DFT results

Ca3Zn9In2 (space group Immm) was studied in DFT-r2SCAN, where its ρ × λ (worst axis) equals 18.2 ×10⁻¹⁶ Ω m². Zr6GaSn2 (space group P-62m) was studied in DFT-r2SCAN, where its atomic volume equals 22.3 A^3/atom. In the lab, CoF2 (P42/mnm) shows a bulk modulus of 102 GPa. Within r²SCAN+U, PdF2-type CoF2 is found to have a compression modulus of 128 GPa. GaZr5S8 (space group C2/m, No. 12) was studied in DFT-r2SCAN, where its theoretical electronic band gap equals 0.00 eV. Within r²SCAN+rVV10 shifted to the HSE06 gap, K6HgSe4 (space group P63mc, No. 186) is found to have a n(0) of 2.04, a high-frequency dielectric constant ε∞ of 4.15, a 589 nm refractive index of 2.23, a birefringence in the long-wavelength limit of 0.012, an optical anisotropy Δn (589 nm) of 0.013 and a photon energy hν at the 1 per micron onset of direct absorption of 2.33 eV. C5H5Br2N (space group Pca21) was studied in r²SCAN+rVV10, where its effective hole mass parallel to b equals 1.6 m_e and its hole effective mass along [100] equals 32 m_e. Y3Mg3CuAgAl (space group P-6, No. 174) was studied in DFT-r2SCAN, where its nearest-neighbour bond length d(Mg–Cu) equals 2.76 Å, its nearest-neighbour bond length d(Mg–Al) equals 2.93 Å, its nearest-neighbour bond length d(Mg–Ag) equals 2.95 Å and its nearest-neighbour bond length d(Y–Cu) equals 3.07 Å. Cu6ScO8Cl (space group Fm-3m, No. 225) was studied in DFT-r2SCAN, where its Im ε_inter at ħω = 0.5 eV equals 14, its Im ε_inter at ħω = 0.75 eV equals 12, its Im ε_inter at ħω = 1 eV equals 7.0, its Im ε_inter at ħω = 1.25 eV equals 3.1, its Im ε_inter at ħω = 1.5 eV equals 2.9 and its Im ε_inter at ħω = 2 eV equals 5.7. Within DFT-r2SCAN, Hf4SiAs (space group P4/mcc, No. 124) is found to have an average QTAIM charge of Hf of 0.81 e, an average QTAIM charge of Si of -1.73 e and an average QTAIM charge of As of -1.50 e. Within DFT-r2SCAN, PtAu2Zn2 (space group Cmmm, No. 65) is found to have a mean Bader basin volume V_Bader of Pt of 18.4 Å^3, a mean Bader basin volume V_Bader of Au of 19.8 Å^3 and a mean Bader basin volume V_Bader of Zn of 10.6 Å^3. Y8GaTe4Se3 (space group R-3m, No. 166) was studied in r²SCAN+rVV10, where its Im ε_inter at ħω = 0.5 eV equals 47, its Im ε_inter at ħω = 0.75 eV equals 14, its Im ε_inter at ħω = 1 eV equals 8.4, its Im ε_inter at ħω = 1.25 eV equals 15, its Im ε_inter at ħω = 1.5 eV equals 12 and its Im ε_inter at ħω = 2 eV equals 6.3. Sr2CuAgAs2 (space group P-6m2, No. 187) was studied in DFT-r2SCAN, where its valence-band hole effective mass within the ab plane equals 0.14 m_e and its c-axis hole effective mass equals 0.99 m_e. Within r²SCAN+U, CaCuTeO5 (space group C2/c, No. 15) is found to have an enthalpy of formation of -1.71 eV/atom. Within DFT-r2SCAN, SrNi2Sb2 (space group I4/mmm) is found to have a mean Bader basin volume V_Bader of Sr of 19.1 Å^3, a mean Bader basin volume V_Bader of Ni of 15.9 Å^3 and a mean Bader basin volume V_Bader of Sb of 27.7 Å^3. CaPdGa4 (space group Cmcm, No. 63) was studied in DFT-r2SCAN, where its compression modulus equals 75 GPa. K2Na3TlO4 (space group Pnnm) was studied in DFT-r2SCAN, where its mean Bader basin volume V_Bader of K equals 20.6 Å^3, its mean Bader basin volume V_Bader of Na equals 8.8 Å^3, its mean Bader basin volume V_Bader of Tl equals 21.4 Å^3 and its mean Bader basin volume V_Bader of O equals 20.0 Å^3. Rb5Tl3O (space group Cmcm, No. 63) was studied in r²SCAN + spin-orbit coupling, where its valence-band spin-splitting energy equals 0.00 meV, its VB spin-splitting coefficient α equals 0.00 eV Å, its conduction-band spin splitting Δc equals 0.00 meV and its coefficient α of the linear-in-k spin splitting in the conduction band equals 0.00 eV Å. Within r²SCAN+U, K3Na3PuI8 (space group R-3m, No. 166) is found to have an atomic volume of 41.4 A^3/atom. Cu3Se2Cl2 (space group P2/m, No. 10) was studied in DFT-r2SCAN, where its atomic volume equals 20.0 A^3/atom. Ba4ZrAs4 (space group P42/nmc) was studied in r²SCAN+rVV10 shifted to the HSE06 gap, where its n(0) equals 2.86, its high-frequency dielectric constant ε∞ equals 8.15, its 589 nm refractive index equals 3.57, its birefringence in the long-wavelength limit equals 0.052, its optical anisotropy Δn (589 nm) equals 0.186 and its photon energy hν at the 1 per micron onset of direct absorption equals 1.59 eV. Mn3In2F8 (space group C2/m, No. 12) was studied in r²SCAN+U+rVV10 shifted to the HSE06 gap, where its refractive index at 589 nm for light polarized almost perpendicular to the bc plane equals 1.69, its refractive index (589 nm, 7° from c) equals 1.79 and its refractive index along the b axis at 589 nm equals 1.82. Li4Y3NpSe8 (space group R-3m, No. 166) was studied in r²SCAN shifted to the HSE06 gap, where its n(0) equals 2.46, its high-frequency dielectric constant ε∞ equals 6.06, its 589 nm refractive index equals 2.71, its birefringence in the long-wavelength limit equals 0.178, its optical anisotropy Δn (589 nm) equals 0.327 and its photon energy hν at the 1 per micron onset of direct absorption equals 1.86 eV. Within DFT-r2SCAN, Sr2RhZn3Ga4 (space group P-4m2) is found to have a nearest-neighbour bond length d(Rh–Ga) of 2.51 Å, a nearest-neighbour bond length d(Zn–Ga) of 2.51 Å and a nearest-neighbour bond length d(Sr–Zn) of 3.30 Å. MnCr4Te8 (space group R-3m, No. 166) was studied in r²SCAN+rVV10, where its modulus of rigidity (G) equals 20.8 GPa, its elastic modulus (E) equals 53.5 GPa, its Poisson's ratio σ equals 0.29, its density equals 6.27 g/cm3, its bulk modulus under hydrostatic loading equals 41.2 GPa and its elastic anisotropy index Aᵁ equals 0.55. Y3Co3In (space group Cmcm) was studied in DFT-r2SCAN, where its enthalpy of formation equals -0.20 eV/atom. Within DFT-r2SCAN, Li3CmSe3 (space group R-3, No. 148) is found to have an average QTAIM charge of Li of 0.88 e, a ⟨q_Bader⟩(Cm) of 1.78 e and an average QTAIM charge of Se of -1.47 e. Within r²SCAN+rVV10, ZrBi3 (space group Cmcm) is found to have a n(Zr 4d) per atom summed over filled states of 3.2, a normalized first moment of the occupied Zr 4d projected density of states about EF of -1.97 eV, a n(Bi 6s) per atom summed over filled states of 1.8, a normalized first moment of the occupied Bi 6s projected density of states about EF of -11.04 eV, a n(Bi 6p) per atom summed over filled states of 3.2 and a normalized first moment of the occupied Bi 6p projected density of states about EF of -2.89 eV. Within DFT-r2SCAN, Hf2Ni21B6 (space group Fm-3m) is found to have a modulus of rigidity (G) of 93.8 GPa, an elastic modulus (E) of 250 GPa, a Poisson's ratio σ of 0.33, a density of 9.55 g/cm3, a bulk modulus under hydrostatic loading of 246 GPa and an elastic anisotropy index Aᵁ of 0.00. Within DFT-r2SCAN, Rh2SnSb (space group P21/m, No. 11) is found to have a principal component of the electric field gradient at the tin site of 7.55 ×10²¹ V/m², a Sn quadrupolar asymmetry parameter ηQ of 0.92, a principal component of the electric field gradient at the antimony site of 12.3 ×10²¹ V/m², a Sb quadrupolar asymmetry parameter ηQ of 0.85, a modulus of the antimony nuclear quadrupole coupling e²Qq/h of 161 MHz and a frequency of the uppermost Sb NQR line of 43.7 MHz. Within r²SCAN+rVV10 shifted to the HSE06 gap, C2H8N6NiS2 (space group P21/c) is found to have a photon energy hν at the 1 per micron onset of direct absorption of 3.72 eV, a theoretical absorption threshold measured from the band-gap energy of 0.09 eV, a photon energy hν at the 10 per micron onset of direct absorption of 5.50 eV, an α_dir(589 nm) of 0.00 per μm and an ideal solar cell efficiency for a 0.5 μm thick absorber with direct absorption only of 0.5 %. ThNiAl (space group P-62m, No. 189) was studied in DFT-r2SCAN, where its real dielectric function ε1(633 nm) equals -5.0 and its optical dielectric constant (imaginary part, 633 nm) equals 26. SrCu2GaSi (space group Imm2, No. 44) was studied in DFT-r2SCAN, where its mean Bader basin volume V_Bader of Sr equals 17.6 Å^3, its mean Bader basin volume V_Bader of Cu equals 17.0 Å^3, its mean Bader basin volume V_Bader of Ga equals 17.8 Å^3 and its mean Bader basin volume V_Bader of Si equals 20.9 Å^3.